Y₃Cu₄Si₄ in C2/m, substitutional Ca impurity at the Y site (12-fold site), 1 of 9 replaced; DFT (PBEsol); lattice constant a 7.667 Å; lattice constant b 13.54 Å; lattice constant c 4.099 Å; mean distance from the doped site to its 12 nearest neighbours 2.948 Å; change in volume per atom 0.234 %
Hf₄Fe₄Ir₂Rh₂Al₃In in Fmm2; hybrid DFT (HSE06); formation energy -0.60 eV per atom
Cs₂LiPO₄ in Cmc2₁, neutral Cs vacancy (7-fold site), 32-atom simulation cell; r2SCAN+rVV10; net spin moment of the cell 1 μB; largest spin moment on one atom 0.102 μB
211 MAX phase Nb₂AlC, substitutional Bi impurity at the Nb site, 1 of 16 replaced; WC; density of states within about 0.4 eV of the Fermi level 0.407 states/eV per atom
Sr₂AuBi in P4/mmm; DFT (PBEsol); density of states within about 0.4 eV of the Fermi level 0.336 states/eV per atom
In2Ga2AlN5 in Cm; DSH; computed widest gap near the Fermi level 2.227 eV; computed gap between filled and empty levels 2.227 eV
Hf2RhAu3 in P4mm, (110) surface, 9.8 Å film; hybrid DFT (HSE06); density of states within about 0.2 eV of the Fermi level 0.319 states/eV per atom
LiYCu2P2 in P-3m1, (10-10) surface, 6.8 Å film; DFT (r2SCAN); surface energy 1.59 J/m²